Computed values

ZnSb2O6 (P-31m); DFT-r2SCAN; electrons per atom (filled shells, Zn 3d) 10; band centre from the valence band top (filled shells, Zn 3d) -3.93 eV; electrons per atom (filled shells, Sb 5s) 0.7; band centre from the valence band top (filled shells, Sb 5s) -7.92 eV; electrons per atom (filled shells, Sb 5p) 1.0; band centre from the valence band top (filled shells, Sb 5p) -4.43 eV